Calculated properties

r2SCAN+rVV10 predicts that the Cu(001)–β-silicon nitride-type Si₃N₄(0001) interface has an equilibrium interfacial distance d_0 of 1.47 Å.
r2SCAN+rVV10 gives Cr(110) on Y2O3(110) (bixbyite structure) an equilibrium interfacial distance d_0 of 1.49 Å.
r2SCAN+rVV10 predicts that the Ir(001)–α-silicon nitride-type Si₃N₄(0001) interface has an equilibrium interfacial distance d_0 of 1.70 Å.
r2SCAN+rVV10 predicts that CuPd(110) on Si-ended CoSi(111) (FeSi structure) has an equilibrium interfacial distance d_0 of 1.28 Å.
r2SCAN+rVV10 predicts that the TiAl(101)–PtSi(111) interface has an equilibrium interfacial distance d_0 of 1.86 Å.
r2SCAN+rVV10 gives the Mo(110)–α-cristobalite-type SiO₂(101) interface an equilibrium interfacial distance d_0 of 2.33 Å.
r2SCAN+rVV10 predicts that the Cu(001)–V₂O₅(001) interface has an equilibrium interfacial distance d_0 of 1.49 Å.
r2SCAN+rVV10 gives TiAl(101) on RuSi(110) (caesium chloride structure) an equilibrium interfacial distance d_0 of 2.24 Å.
r2SCAN+rVV10 gives the Cu₃Au(111)–β-gallia-type Al₂O₃(100) interface an equilibrium interfacial distance d_0 of 2.63 Å.
r2SCAN+rVV10 gives Al(111) on MgF2(110) (rutile structure) an equilibrium interfacial distance d_0 of 2.29 Å.
r2SCAN+rVV10 gives the Rh(111)–TiO2-terminated BaTiO₃(001) interface an equilibrium interfacial distance d_0 of 2.04 Å.
r2SCAN+rVV10 predicts that the Ni(111)–Nb₂O₅(100) interface has an equilibrium interfacial distance d_0 of 1.77 Å.
r2SCAN+rVV10 gives the V(110)–SnO₂(110) interface (remark: the interface didn't stay intact) an equilibrium interfacial distance d_0 of 0.94 Å.
r2SCAN+rVV10 predicts that Cu(001) on Li3PO4(110) (lithiophosphate structure) has an equilibrium interfacial distance d_0 of 2.23 Å.
r2SCAN+rVV10 predicts that the Rh(111)–Sc₂O₃(110) interface has an equilibrium interfacial distance d_0 of 1.85 Å.
r2SCAN+rVV10 gives the Sn(100)–HfGeO₄(001) interface an equilibrium interfacial distance d_0 of 2.88 Å.
r2SCAN+rVV10 gives the Ru(0001)–La₂O₃(0001) interface an equilibrium interfacial distance d_0 of 1.77 Å.
r2SCAN+rVV10 gives the Re(0001)–C49-type TiSi₂(111) interface an equilibrium interfacial distance d_0 of 1.82 Å.
r2SCAN+rVV10 gives the Au(111)–YF₃(111) interface an equilibrium interfacial distance d_0 of 2.11 Å.
r2SCAN+rVV10 gives the Rh(111)–tetragonal zirconia-type ZrO₂(101) interface an equilibrium interfacial distance d_0 of 2.00 Å.
r2SCAN+rVV10 gives the Pt(001)–tetragonal zirconia-type HfO₂(001) interface an equilibrium interfacial distance d_0 of 1.84 Å.
r2SCAN+rVV10 gives the Cu(001)–corundum-type In₂O₃(11−20) interface an equilibrium interfacial distance d_0 of 1.53 Å.
r2SCAN+rVV10 predicts that Pd(001) on LaAlO3(10−10) (rhombohedral perovskite structure) has an equilibrium interfacial distance d_0 of 1.63 Å.
r2SCAN+rVV10 predicts that the CoAl(110)–polar orthorhombic hafnia-type ZrO₂(100) interface has an equilibrium interfacial distance d_0 of 1.41 Å.
r2SCAN+rVV10 gives the Co(0001)–La₂SiO₅(100) interface an equilibrium interfacial distance d_0 of 1.75 Å.
r2SCAN+rVV10 predicts that the Cu(111)–LiTaO₃(10−10) interface has an equilibrium interfacial distance d_0 of 1.93 Å.
r2SCAN+rVV10 predicts that the Sr(001)–SrMoO₄(001) interface has an equilibrium interfacial distance d_0 of 1.68 Å.
r2SCAN+rVV10 predicts that Ti(0001) on LaScO3(100) (orthorhombic perovskite structure) has an equilibrium interfacial distance d_0 of 1.23 Å.
r2SCAN+rVV10 predicts that Ir(111) on YTaO4(010) (M′-fergusonite structure) has an equilibrium interfacial distance d_0 of 2.11 Å.
r2SCAN+rVV10 gives Hf(0001) on HfO2(101) (tetragonal zirconia structure) an equilibrium interfacial distance d_0 of 1.19 Å.
r2SCAN+rVV10 predicts that TiN(001) on Sc2Si2O7(110) (thortveitite structure) has an equilibrium interfacial distance d_0 of 2.02 Å.
r2SCAN+rVV10 gives the Au(111)–Sr-terminated SrSnO₃(010) interface an equilibrium interfacial distance d_0 of 2.76 Å.